{"formula": "B2 AlRh", "case": "substitutional Ru on the Al site, x_Ru = 6.25%", "xc": "PBEsol+DMFT", "largest lasting moment of a d shell in the paramagnet [μB]": 1.363, "largest instantaneous moment of a d shell [μB]": 1.902}
{"formula": "Ga2PdY", "sg": "No. 63", "xc": "PBEsol+DMFT", "largest lasting moment of a d shell in the paramagnet [μB]": 0.013, "largest instantaneous moment of a d shell [μB]": 0.783, "mass enhancement of the quasiparticles": 1.005}
{"formula": "V4SeS3", "sg": "No. 6", "xc": "PBEsol+DMFT", "largest lasting moment of a d shell in the paramagnet [μB]": 0.526, "largest instantaneous moment of a d shell [μB]": 1.936, "mass enhancement of the quasiparticles": 1.536}
{"formula": "Ru2WTa3 (101) surface", "sg": "No. 123", "case": "t_film = 6.0 Å", "xc": "PBEsol+DMFT", "largest lasting moment of a d shell in the paramagnet [μB]": 0.088, "largest instantaneous moment of a d shell [μB]": 1.510, "mass enhancement of the quasiparticles": 1.046}
{"formula": "HfZr2VTe8", "sg": "P2/m", "case": "neutral Te vacancy (site 1 of 4), 24-atom cell", "xc": "PBEsol+DMFT", "largest lasting moment of a d shell in the paramagnet [μB]": 2.427, "largest instantaneous moment of a d shell [μB]": 2.803}
{"formula": "NbZrPb2O6", "sg": "No. 160", "xc": "PBEsol+DMFT", "largest lasting moment of a d shell in the paramagnet [μB]": 0.372, "largest instantaneous moment of a d shell [μB]": 1.469}
{"formula": "AuRhFe2", "case": "(100)-oriented slab, ~8 Å thick ({110} of the parent tetragonal lattice), outermost Au replaced by Ni", "xc": "PBEsol+DMFT", "largest lasting moment of a d shell in the paramagnet [μB]": 2.814, "largest instantaneous moment of a d shell [μB]": 2.951}
{"formula": "RuBiO4", "sg": "P21/c", "xc": "PBEsol+DMFT", "largest lasting moment of a d shell in the paramagnet [μB]": 1.097, "largest instantaneous moment of a d shell [μB]": 1.938, "mass enhancement of the quasiparticles": 2.166}
{"formula": "Ta2TiTe4", "sg": "No. 12", "xc": "PBEsol+DMFT", "largest lasting moment of a d shell in the paramagnet [μB]": 0.920, "largest instantaneous moment of a d shell [μB]": 1.828, "mass enhancement of the quasiparticles": 1.796}
{"formula": "MoWZrN2 (010) surface", "sg": "No. 9", "case": "t_film = 10.4 Å", "xc": "PBEsol+DMFT", "largest lasting moment of a d shell in the paramagnet [μB]": 0.120, "largest instantaneous moment of a d shell [μB]": 1.758, "mass enhancement of the quasiparticles": 1.056}
{"formula": "GaAlMn2Ge2", "sg": "No. 74", "xc": "PBEsol+DMFT", "largest lasting moment of a d shell in the paramagnet [μB]": 2.157, "largest instantaneous moment of a d shell [μB]": 2.723}
{"formula": "CuSbF6", "sg": "No. 225", "case": "substitutional P on the Sb site, 1 of 4 replaced", "xc": "PBEsol+DMFT", "largest lasting moment of a d shell in the paramagnet [μB]": 0.930, "largest instantaneous moment of a d shell [μB]": 0.997}
{"formula": "CoSb2-type RhP2 (100) surface", "case": "t_film = 5.3 Å", "xc": "PBEsol+DMFT", "largest lasting moment of a d shell in the paramagnet [μB]": 0.052, "largest instantaneous moment of a d shell [μB]": 1.202, "mass enhancement of the quasiparticles": 1.035}
{"formula": "Al2Mn", "sg": "No. 63", "case": "substitutional Zn on the Al site (next to 6 Al and 6 Mn), 1 of 24 replaced", "xc": "PBEsol+DMFT", "remark": "not the ground state", "largest lasting moment of a d shell in the paramagnet [μB]": 2.121, "largest instantaneous moment of a d shell [μB]": 2.679}
{"formula": "LuMn2Ge2", "sg": "I4/mmm", "case": "(100) surface, 3.8 Å film", "xc": "PBEsol+DMFT", "largest lasting moment of a d shell in the paramagnet [μB]": 3.031, "largest instantaneous moment of a d shell [μB]": 3.297}
{"formula": "NiCrGe", "sg": "No. 63", "case": "neutral Ni on the Cr site, supercell of 24 atoms", "xc": "PBEsol+DMFT", "largest lasting moment of a d shell in the paramagnet [μB]": 2.793, "largest instantaneous moment of a d shell [μB]": 3.224}
{"formula": "Ni2CoTe2 (010) surface", "sg": "No. 72", "case": "t_film = 10.4 Å", "xc": "PBEsol+DMFT", "largest lasting moment of a d shell in the paramagnet [μB]": 0.223, "largest instantaneous moment of a d shell [μB]": 1.426, "mass enhancement of the quasiparticles": 1.601}
{"formula": "NiCu3Ca2As4", "sg": "No. 115", "xc": "PBEsol+DMFT", "largest lasting moment of a d shell in the paramagnet [μB]": 0.152, "largest instantaneous moment of a d shell [μB]": 0.976}
{"formula": "TiRu2PbO6", "sg": "No. 146", "xc": "PBEsol+DMFT", "largest lasting moment of a d shell in the paramagnet [μB]": 0.788, "largest instantaneous moment of a d shell [μB]": 1.461}
{"formula": "Au3Mn", "case": "(0001)-oriented slab, ≈9 Å thick, Au → Pt substitution at the outermost Au sites", "xc": "PBEsol+DMFT", "largest lasting moment of a d shell in the paramagnet [μB]": 4.204, "largest instantaneous moment of a d shell [μB]": 4.270}
{"formula": "CuNiRu2", "sg": "No. 123", "xc": "PBEsol+DMFT", "largest lasting moment of a d shell in the paramagnet [μB]": 0.261, "largest instantaneous moment of a d shell [μB]": 1.591}
{"formula": "RuLiO3", "sg": "No. 167", "case": "substitutional Na on the Li site, 1 of 8 replaced", "xc": "PBEsol+DMFT", "largest lasting moment of a d shell in the paramagnet [μB]": 0.973, "largest instantaneous moment of a d shell [μB]": 1.917}
{"formula": "Pd2NiZn", "sg": "Fm-3m", "xc": "PBEsol+DMFT", "largest lasting moment of a d shell in the paramagnet [μB]": 0.840, "largest instantaneous moment of a d shell [μB]": 1.026}
{"formula": "Heusler AlCo2Ti", "sg": "No. 225", "xc": "PBEsol+DMFT", "largest lasting moment of a d shell in the paramagnet [μB]": 0.359, "largest instantaneous moment of a d shell [μB]": 1.583}